We ran rev-vdW-DF2//r2SCAN+rVV10 on the etch step (*Ge)SiCl3 + HF(g) → *GeH + SiCl3F(g) (HF breaking the last Si-Ge back bond) on H/Ge(111) at a coverage of one H on every top-layer Ge atom (computational cell spanning 1.25 nm² in the surface plane) (remark: not checked against measurements) and found that its initial-state adsorption energy E$_{ad}$ (negative for binding) is -0.19 eV, its ΣE(isolated products) − ΣE(isolated reactants) is -0.65 eV, its ΔE (separated reactants → adsorbed products) is -0.89 eV and its energy required to desorb the volatile reaction product is 0.24 eV.
When In$_\text{i}$ in trinickel silicide (space group #221) is calculated with RPBE on r2SCAN geometries (remark: not checked against measurements; a lower, disordered structure isn't counted; it pushes an atom of Ni off its site), the dissolution energy of In, referenced to bulk In is 4.63 eV.
We ran r2SCAN on HSE06 geometries on the Ga$_\text{Al}$–Y$_\text{Al}$ complex in w-aluminium nitride (charge +1, spin 1/2, about C1 symmetry, nucleus: N with 2 Al at 1.91 to 1.95 Å, 1 Ga at 1.97 Å and 1 Y at 2.20 Å, with the most spin) and found that its quadrupolar coupling constant C$_Q$ for nitrogen-14 is 3.60 MHz and its site spin magnetisation (Voronoi-cell integration) is 0.600 electrons.
When the reaction CH3CH(CH3)OH* → CH3C(CH3)OH* + H* on Rh(111) precovered with 2.5 Me-amd per nm² (1.57 nm² cell, Me-amd: N,N'-dimethylacetamidinate) is calculated with rev-vdW-DF2 (remark: this method missed its lab check on clean surfaces' barriers; it binds differently on the clean surface; the clean surface's cell may differ in width), the change in apparent activation energy relative to the clean surface, both measured from the gas phase is 0.28 eV.
We ran DFT-r2SCAN on an ordered alloy with Ru on 1 of 16 Mo sites in Mo (space group Im-3m) (neutral Mo15Ru cell of symmetry Pm-3m, in tension along [100], other stresses relaxed) and found that its elastic strain energy per atom under a tensile strain of 1% is 1.8 meV per atom, its elastic strain energy per atom under a tensile strain of 2.5% is 11.1 meV per atom, its elastic strain energy per atom under a tensile strain of 5% is 42.1 meV per atom, its elastic strain energy per atom under a tensile strain of 7.5% is 88.5 meV per atom, its elastic strain energy per atom under a tensile strain of 10% is 145.6 meV per atom and its elastic strain energy per atom under a tensile strain of 11.2% is 176.7 meV per atom.
When a surface O atom (bonded to Hf, and to Hf of the adsorbate; 0.7 Å above the adsorbate-free surface's top heavy atom) beside the adsorbed product of the step O-H* + (O)2HfCl2* → (O)3HfCl* + HCl (earlier: HfCl4 binds at O-H and loses Cl as HCl, then the grafted group loses Cl as HCl to another O-H) on OH-terminated m-HfO$_2$(001) (7.6 bridging OH nm⁻²) (adsorbate coverage of 0.95 per nm²) is calculated with PBEsol ΔSCF on r2SCAN+rVV10 geometries (remark: its lab check passed, but had no case like this; the product may have lower forms), the E$_B$(O 1s) (adsorbate-free surface E$_{vac}$ = 0, calibrated to one experimental line) is 534.57 eV and the O 1s BE shift from the substrate signal is -0.83 eV.
When an Al atom (bonded to 4 O at 1.73 to 1.82 Å; 3.2 Å from the defect's centre; 1.6 Å into the amorphous Al2O3 from the interface at the Ga face (0001) of GaN) at an O vacancy with added H (charge +3; 2.7 Å into the amorphous Al2O3 from the interface at the Ga face (0001) of GaN) in a stack of Al$_2$O$_3$/GaN(0001) stack is calculated with HSE06 ΔSCF (remark: atoms' shifts narrowly missed their lab check; one small model of the interface; the glass has partly ordered; includes a wider rearrangement of the stack; atoms move off their sites; the passivant doesn't stay bonded at the defect; the frozen core made Al's shifts 12% off in test molecules), the XPS binding-energy shift of Al 2p from the same atom's defect-free value is 0.81 eV.
We ran DD-RSH-CAM on Sb on Cd's site in Mg3CdTe4 (space group P-43m) (an ordered alloy) and found that its nearest-neighbour Sb–Te distance, charge state 0 is 2.95 Å, its off-centre displacement of the Sb atom at charge 0 is 0.82 Å, its nearest-neighbour Sb–Te distance, charge state -1 is 2.97 Å, its off-centre displacement of the Sb atom at charge -1 is 1.07 Å, its nearest-neighbour Sb–Te distance, charge state -2 is 2.93 Å and its off-centre displacement of the Sb atom at charge -2 is 1.67 Å.
When acetic acid adsorbed on bare zinc-blende ZnS(110) (undissociated, 0.82 molecules/nm²) is calculated with r2SCAN+rVV10, the sum of the net atomic Bader charges over the adsorbate is 0.00 e and the adsorption-induced vacuum level shift is -0.64 eV.
When an Al vacancy near the interface of a SiO$_2$ layer on the polar faces of Al$_{0.25}$Ga$_{0.75}$N (3.1 Å into the Al0.25Ga0.75N from interface 1, the metal face, (0001), of Al0.25Ga0.75N against SiO2, at a site bonded to 4 N, Fermi level at the VBM of Al0.25Ga0.75N, against fcc Al) is calculated with HISS (remark: one site in one model; the defect moves or rebonds away from this site; not converged with the cell's size; an unsure charge correction; a hybrid's energy for a metal is a doubtful reference; not checked against measurements), the E^f (q = +4) is 5.32 eV.
We ran DD-r2SCAN on P at the Si position adjacent to vanadium at the Si position in 4H-carborundum (minimum-energy configuration at every charge state) (remark: the pair may not be bound; not checked against measurements) and found that its min eig(P$_{ij}$), elastic dipole tensor, q = +2, E$_F$ − E$_{VBM}$ = 0 (positive for expansion) is -9.3 eV, its intermediate principal value of the elastic dipole tensor (positive = expansive) for charge state +2, Fermi level at the VBM is 2.4 eV and its maximum eigenvalue of the elastic dipole tensor P$_{ij}$ for q = +2 and E$_F$ = E$_{VBM}$ (positive = expansive) is 5.2 eV.
We ran RPBE//rev-vdW-DF2 on SiH$_3$/Si-terminated TaSi$_2$(10$\bar{1}$2) with an I precoverage of 6.5 nm⁻² (1.53 nm² of surface per periodic cell) (remark: the same calculation in rev-vdW-DF2 missed its lab check on clean surfaces; the surface itself rearranges; the layer rearranges into a higher form than its reference, and a lower one may exist; an adsorbed state may be short-lived; the search may have missed a lower arrangement of the layer) and found that its formation energy ΔE$_f$ with respect to gaseous SiH$_4$ and H$_2$ is 1.28 eV and its weakening of adsorption relative to the clean surface (positive if weaker) is 1.65 eV.
When a Ge vacancy near the HfO$_2$/Ge(001) interface (in Ge, 1.8 Å from interface 1 (upper Ge(001) face in contact with HfO$_2$), site coordinated by 4 Ge) is calculated with HISS (remark: one site in one model; the defect moves or rebonds away from this site; includes a wider rearrangement of the stack; the same calculation in HSE06 missed its lab check), the effective correlation energy U (negative for negative-U behavior), charge state +3 is 0.23 eV.
When the etch step (*O)SiF3 + Cl(g) → *O• + SiClF3(g) (Cl• breaking the last Si-O back bond, from the Si side; once the site has reacted with 1 HF) on amorphous SiO2 with 4.1 F per nm² (at a site where one Si atom starts bonded to F at 1.56, F at 1.56, F at 1.57, O at 1.60 Å, 1.45 nm² cell) is calculated with rev-vdW-DF2//r2SCAN+rVV10 (remark: r2SCAN+rVV10 missed its lab check on barriers; one patch of a glass that a learned potential made; one site of one small amorphous model; semilocal DFT tends to lower or remove radicals' barriers; the surface is metastable, as it has a lower form; without the halogen atom's spin-orbit coupling), the apparent activation barrier relative to the separated reactants is 0.71 eV.
We ran harmonic transition-state theory on optB88-vdW//rev-vdW-DF2 on the reaction CCCHCC* → CCHCC* + C* on Al/Cu-terminated θ-CuAl$_2$(101) (remark: the same calculation in rev-vdW-DF2 missed its lab check on barriers; the surface itself rearranges; the saddle has no imaginary mode on a rigid slab; the barrier may be too low, as DFT didn't follow the whole path) and found that its lg(k$_{rev}$/s⁻¹) at 300 °C, site-normalised, unit coverages is 5.9.
We ran r2SCAN+rVV10 on Ru$_\text{i}$ in ordered AlSb$_{0.75}$As$_{0.25}$ (space group #215) (alloy with an ordered atomic arrangement) (remark: the spin is unsure; a lower state may be missing) and found that its no. of unpaired electrons for defect charge +2 is 0.0, its no. of unpaired electrons for defect charge +1 is 1, its no. of unpaired electrons for defect charge 0 is 2, its no. of unpaired electrons for defect charge -1 is 1, its local magnetic moment on the Ru atom in charge state +1, within its PAW sphere is 0.79 μB and its local magnetic moment on the Ru atom in charge state 0, within its PAW sphere is 1.49 μB.
When an N atom (in C8H20N2Si; bonded to H, C and Si) of reacted SiH2(NHtBu)2 (split into C8H20N2Si (on O and Ru) and 2 × H (on Ru)) on (0001) face of ruthenium with 25% of its hcp hollows filled by oxygen in a 2×2 superstructure (adsorbate coverage of 0.57 per nm²) is calculated with r2SCAN on r2SCAN+rVV10 geometries (remark: other products may be lower), the net Bader charge of the nitrogen atom in the ground state is -1.59 e, the Q$_{Bader}$ of N (final state, incl. core-hole charge) is -1.37 e and the screening electrons gained by the adsorbate with the core hole (Bader count, which overstates charge transfer) is 0.47.
We ran LAK with a full core hole on r2SCAN geometries on an O atom (neighbours Zn at 1.91 Å (which has 4 O), Zn at 2.02 Å (4 O), Zn at 2.03 Å (4 O), In at 2.19 Å (5 O)) in amorphous mixed oxide of indium, gallium and zinc in the atomic proportions 1:1:2 (quenched structure 8, no defects, broadening of 1 eV, energy axis shifted so the ZnO peak matches experiment) (remark: such values missed their lab check; a learned potential made the glass) and found that its O K-edge onset energy (σ = 0.25 Mb) is 532.19 eV, its centroid energy of the O K-edge absorption spectrum between 528 and 548 eV is 538.30 eV, its energy of the 1st of 3 peaks in the oxygen K-edge X-ray absorption spectrum is 533.7 eV, its O K-edge XAS peak position (peak 2 of 3) is 535.7 eV and its O K-edge XAS peak energy E$_{peak}$ (3rd of 3) is 538.2 eV.
When the Ga$_\text{Hf}$–V$_\text{O}$ complex in ordered Hf$_{0.5}$Zr$_{0.5}$O$_2$ (space group #7) (O site, 2 Hf + 1 Zr neighbours at a mean 2.11 Å, net moment 1 μB at charge -2 and 0 μB at charge -3) is calculated with DFT-r2SCAN (remark: it has rearranged away from the named sites; such energies were too low in their lab check), the vertical defect-to-conduction-band transition energy, initial charge -3 is 0.87 eV.
We ran ωB97M-V/SMD//B3LYP-D4 on aqueous-phase scission of the indium–phosphorus bond in In(OH)$_2$(H$_2$O)-PH$_2$ (a molecular model for InP) by HF (2 additional explicit H₂O, etchant at 1 mol L⁻¹, path starting with binding of the new group at the metal center) (remark: this method missed its lab check; includes the metal's uptake of water; the metal may hold too few waters) and found that its G(reactant complex) − G(separated reactants) at 25 °C is -14.0 kJ/mol, its Gibbs free energy of the first transition state (H transfer) relative to the separated reactants at 25 °C is 64.8 kJ/mol, its Gibbs energy of the first intermediate relative to the separated reactants, with the bond whole and no new group other than water on the metal, 25 °C is 20.0 kJ/mol, its G(TS2) − G(separated reactants), In–F forming, In–O breaking, 25 °C is 42.3 kJ/mol, its Gibbs free energy of the second intermediate (bond intact, new non-water ligand on the metal) relative to the separated reactants at 25 °C is 5.2 kJ/mol and its free energy of the third transition state (In-P bond breaking) with respect to the isolated reactants at 25 °C is 8.9 kJ/mol.
When N-decorated O vacancy near the interface of amorphous ZrO$_2$ on amorphous Al$_2$O$_3$ (at a depth of 0.1 Å in amorphous Al$_2$O$_3$ from interface 1) is calculated with DFT-HSE06 (remark: one site in one model; includes a wider rearrangement of the stack; a lower structure may be missing; the passivant doesn't stay bonded at the defect; an unsure charge correction; its depth differs with its charge; not checked against measurements), the binding energy of N relative to a free N atom (positive if bound), Fermi level at the VBM of amorphous ZrO$_2$ is 5.14 eV.
When the product complex of the gas-phase ligand exchange HfI4 + Zn(C2H5)2 → Hf(C2H5)I3 + Zn(C2H5)I (singlet) is calculated with ωB97X-D3(BJ), the zinc–iodine distance for the bond that the reaction forms is 2.58 Å and the Mayer bond order of the Zn–I bond formed in the reaction is 0.63.
We ran TASK on r2SCAN+rVV10 geometries on ferroelectric orthorhombic (Pca2_1) Hf$_{0.5}$Zr$_{0.5}$O$_2$(001) sandwiched between RuAl(110) electrodes under short-circuit conditions (d = 8 cation planes, ordered, CsCl-type RuAl strained to the film, ideal abrupt interfaces, one domain, P counted from cubic fluorite, top-interface coverage of 1/2 added H per outermost cation, polarized away from the top interface) (remark: not checked against measurements) and found that its out-of-plane electric field in the film (negative when opposite to the polarization) is 1.4 MV/cm.
We ran PBEsol at r2SCAN's lattice on interstitial H next to interstitial O in cubic Y2O3 (space group Ia-3) (charge -1, C1 symmetry, local vibrational mode: the 3rd highest of 5, a bend or wag of H across its bond to O) and found that its harmonic wavenumber is 828 cm⁻¹.
We ran r2SCAN-D4/SMD//B3LYP-D4 on Si–O bond cleavage in Si(OSiH$_3$)$_3$-OSiH$_3$ (SiO$_2$ cluster model) by OH⁻ and N(CH$_3$)$_4$⁺ in aqueous solution (3 extra explicit H2O, [preassociated etchant] = 1 M, associative mechanism) (remark: this method missed its lab check; the change with temperature is unreliable) and found that its log10 of the Eyring rate constant per bond (s⁻¹) at 80 °C and 1 M preassociated etchant is 3.3.
We ran rev-vdW-DF2 on an ordered monolayer of the thiol C18H38S (R-SH → RS* + ½ H2, R = octadecyl) on pristine RuAl(110) (remark: this kind of calculation missed its lab check; r2SCAN+rVV10's magnetism here may be an artefact) and found that its most stable coverage by energy per molecule (among 3.19, 3.99 and 5.32) is 3.99 molecules/nm².
When an O atom (bonded to 3 Hf at 2.06 to 2.14 Å; 1.9 Å from the defect's centre; 6.9 Å into the amorphous HfO2 from the interface) at an O vacancy (charge +2; 6.6 Å into the amorphous HfO2 from the interface) in a stack of HfO$_2$-on-silicon system with (001) substrate orientation is calculated with DFT-HSE06 (remark: one small model of the interface), the IAO partial charge on O in the ground state is -0.76 e.
When the reaction Ni(CH2CHCH2)Cp(g) + 4 N2H4(g) → Ni(s) + 8 HCN(g) + 9 H2(g) is calculated with RPBE//rev-vdW-DF2 (remark: this method missed its lab check, putting depositions too far uphill), the ΔE$_{rxn}$ (electronic) is 6.92 eV, the reaction free energy at 200 °C with each gas at 1 bar is -3.46 eV, the reaction free energy at 300 °C with each gas at 1 bar is -5.12 eV and the reaction free energy at 400 °C with each gas at 1 bar is -6.80 eV.
We ran RPBE on r2SCAN geometries on vacancy-mediated La diffusion in titanium diboride (space group #191) (Ti-site substitutional–vacancy pair, vacancy also on the Ti site) (remark: the same calculation in r2SCAN missed its lab check; may not be converged with the cell's size) and found that its activation energy for diffusion with a frozen-in vacancy concentration is 5.21 eV.
We ran rev-vdW-DF2 on the reaction Ir(CH2CHCHCH2)(Cp)* + O* → Ir(CH2CHCHCH2)* + cyclo[CH(O)CHCHCHCH]* on Ir(100) (remark: this method missed its lab check; the path may rise further; only an estimate, as no saddle converged) and found that its ΔE‡ from the separately adsorbed reactants is 0.33 eV.
When an H on metal at interstitial H (charge -1) in a-In-Ga-O (cation ratio In:Ga = 2:1) is calculated with DFT-r2SCAN (remark: such values missed their lab check, which had only other elements; a learned potential made the glass; some sites aren't minima in HSE06; some sites include a lasting rearrangement of the glass; most sites probably have a lower form), the site-averaged ²H NMR quadrupolar coupling magnitude C_Q (32 sites) is 0.059 MHz, the ²H quadrupole coupling e²qQ/h (C_Q), smallest magnitude among 32 sites is 0.034 MHz, the ²H quadrupole coupling e²qQ/h (C_Q), largest magnitude among 32 sites is 0.095 MHz, the ²H C_Q magnitude std. dev. (1σ, 32 sites) is 0.016 MHz, the ²H quadrupole coupling constant magnitude C_Q averaged over the 3 sites where the ²H bonds to 1 Ga is 0.078 MHz and the ²H quadrupole coupling constant magnitude C_Q averaged over the 4 sites where the ²H bonds to 1 In is 0.054 MHz.
We ran HISS on a Si vacancy near the interface of HfO2/SiO2 on Si(110) (6.5 Å into the Si from interface 1, the upper (110) face of Si against SiO2, at a site bonded to 4 Si, Fermi level at the VBM of Si, against Si) (remark: one site in one model; a nearby site is lower; a lower state of another sort isn't counted; not checked against measurements) and found that its E^f (q = +2) is 3.85 eV, its E^f (q = +1) is 3.72 eV and its E^f (q = -1) is 5.06 eV.